Simulation summary

clean (111) surface of iridium, MoO2Cl2 adsorbed on a full inhibitor layer of (dimethylamino)trimethylsilane (bound by SiMe3(NMe2) → SiC5H14N* + ½ H2; 1.9 per nm²), 1.59 nm² cell; r2SCAN+rVV10; closest O···Ir contact, O of the molecule to Ir of the surface 2.03 Å; height of the precursor Mo atom above the topmost heavy atom of the undisturbed layer -1.1 Å; net Bader charge of the adsorbed molecule -0.73 e